Calculated properties

Compound, Symmetry, Case, Method, net spin magnetisation per cell [Bohr magnetons], Maximum atom-resolved spin moment [Bohr magnetons]
Rb3K2AuBi2, No. 166, "neutral V_Au, 32-atom cell", AM05, 0.969, 0.202